Computed values

| Crystal | Space group | System | Theory | Remark | Result |
|---|---|---|---|---|---|
| Ru(dmbd)(CO) adsorbed on Al-terminated RuAl(100) | - | dmbd: 2,3-dimethylbutadiene | rev-vdW-DF2 | - | shortest Ru-Al distance (adsorbate Ru, surface Al) 2.56 angstrom; shortest bond from adsorbate Ru to surface Ru 3.00 angstrom; shortest C-Al distance (adsorbate C, surface Al) 2.34 angstrom; maximum Ru–C bond distance in the adsorbate 2.33 angstrom; maximum C–C bond distance in the adsorbate 1.50 angstrom; C-O bond length of the adsorbed species 1.18 angstrom |
| P21/c ZrO2 with 6.25% of the cations replaced by Ce | - | on a (001) polar-phase template at +3% epitaxial strain, in its own energetically favored orientation, one Zr30Ce2O64 quasirandom configuration | HSE06 on r²SCAN+rVV10 geometries | not checked against measurements | theoretical bandgap energy (counting any defect levels) 4.06 eV |
| P at the Σ = 9 (221)[1-10] symmetric tilt grain boundary in fcc Cu | - | substitutional solute on the Cu site, 5.21 atoms nm⁻² | LAK + Landauer transport | the same calculation in r2SCAN missed its lab check on pure metals' clean boundaries; may not be converged | solute contribution to the specific grain boundary resistance 0.34 fΩ m²; areal resistance 0.594 fΩ m²; mean electron reflection probability 40.3 %; G/A (Landauer) 0.6783 ×10¹⁵ S/m² |
| amorphous InGaZnO4 capped with amorphous HfO2 | - | Hf atom (bonded to 7 O at 2.00 to 2.61 Å; 5.4 Å into the amorphous HfO2 from the interface) in a stack | r²SCAN ΔSCF on HSE06 geometries | atoms' shifts narrowly missed their lab check; one small model of the interface; the frozen core made Hf's shifts 21% too large in test molecules | Hf 4f core-level shift with respect to the mean binding energy in the a-HfO2 interior -0.02 eV |
| clean m-ZrO2(-111) | - | C atom (bonded to 3 H and Si; one of 2 alike) of intact adsorbed SiMe2(NMe2)2, surface coverage 0.75 nm⁻² | r²SCAN ΔSCF on r²SCAN+rVV10 geometries | not checked against measurements | C 1s XPS chemical shift vs. C bonded to 3 H and one Si in gas-phase BDMADMS 0.01 eV; initial-state shift ΔE_init(C 1s) relative to C bonded to 3 H and Si in a free SiMe2(NMe2)2 molecule 1.21 eV; screening contribution to ΔBE(C 1s) relative to C bonded to 3 H and Si in gaseous (CH3)2Si[N(CH3)2]2 -1.20 eV |
| W(110) clean surface | - | reaction WCl4* → WCl3* + Cl* (further dissociation; following WCl5 → WCl4* + Cl*; the grafted W is bonded to four W of the surface), lateral cell area of 1.13 nm² | r²SCAN+rVV10 | not checked against measurements | activation energy 0.00 eV |
| the gas-phase dissociative electron attachment e⁻ + Si(iBu)F3 → SiF3 + iBu⁻ | - | - | B2GP-PLYP-D3(BJ)//ωB97X-D3(BJ) | not checked against measurements | thermodynamic energy threshold E_thr at 0 K 4.16 eV |
| Sn2Ir | Fm-3m | - | PBEsol + Boltzmann transport with electron-phonon scattering | the same calculation in r2SCAN missed its lab check on Hall coefficients for a constant mean free path | ordinary RH (295 K, B → 0) 3.75 ×10⁻¹⁰ m³/C; phonon-limited Hall mobility μH at 295 K 24 cm²/(V s) |
| a-InGaZnO (In:Ga:Zn = 2:3:1) | - | Ga atom (bonded to 4 O; 3.80 Å from the defect) at an O vacancy holding one H (charge -1; as H on metal; the missing O was bonded to 1 In, 2 Ga and 1 Zn; nearest metals Zn at 1.5 Å, Ga at 1.8 Å, Ga at 2.1 Å, Zn at 2.6 Å and In at 3.6 Å) | r2SCAN | not checked against measurements; a learned potential made the glass; metals trap two of the electrons, and in HSE06 such forms are almost never as stable as charge +1; without the cell's charged background, about 0.2 eV higher per unit of positive charge; with the core hole its sign may differ | initial-state Ga 1s core-level shift (CLS) from the mean Ga binding energy in the defect-free film 0.32 eV; ΔEB(Ga 1s, initial state) with respect to the same site in the defect-free cell 0.24 eV |
| Cu2O(100) with 5.6 bridging OH/nm² (model of native copper oxide) | - | reaction Ru(EtCp)2 → C14H17Ru* + H* (by C-H scission, and then H2O leaves to the gas; Ru(EtCp)2 = bis(ethylcyclopentadienyl)ruthenium) at a full inhibitor layer of bis(dimethylamino)dimethylsilane (bound by SiMe2(NMe2)2 + H* → SiC4H12N* + C2H7N; 1.4 per nm²), less one molecule per cell,, slab cell with a surface area of 1.43 nm² | optB88-vdW//r²SCAN+rVV10 | not checked against measurements | transition-state energy relative to the separated reactants 0.32 eV; energy barrier with respect to the adsorbed state 1.76 eV; change in transition-state energy on inhibition, inhibited minus uninhibited, most favourable site on each surface -0.17 eV; E(adsorbed products) − E(separated reactants) -0.05 eV; overall energy change of reaction from isolated reactants to isolated products -0.36 eV |
| diamond cubic Si | Fd-3m | substitutional zinc atom (Zn_Si), total spin moment of 1 μB in the -1 charge state and 0 μB in the -2 charge state | HISS | this level is far from its measurements; such values missed their lab check | Franck–Condon energy EFC in final charge state -1, from the ground-state geometry of initial charge state -2 0.18 eV; Huang–Rhys factor on the q = -1 potential energy surface, starting from the q = -2 structure 7.4; effective mode energy in charge state -1, one-dimensional -1/-2 configuration coordinate 24 meV; Franck–Condon energy EFC in final charge state -2, from the ground-state geometry of initial charge state -1 0.22 eV; Huang–Rhys factor on the q = -2 potential energy surface, starting from the q = -1 structure 7.2; effective mode energy in charge state -2, one-dimensional -1/-2 configuration coordinate 30 meV |
| gas-phase reaction La(OMe)3 + NH3 → La(NH2)(OMe)2 + MeOH | - | - | ωB97M-V | not checked against measurements; the saddle lies below the separated products; the reactants first form a complex; the barrier from the reactants' complex may be much higher | enthalpy of activation at 298 K (one step, relative to separated reactants) -7.4 kJ mol⁻¹; one-step Gibbs activation energy at 298 K and 1 bar with respect to the free reactants 40 kJ mol⁻¹; one-step Gibbs activation energy at 500 K and 1 bar with respect to the free reactants 73 kJ mol⁻¹; one-step Gibbs activation energy at 700 K and 1 bar with respect to the free reactants 105 kJ mol⁻¹; activation entropy at 298 K and 1 bar for a single step, relative to separated reactants -158 J/(mol K) |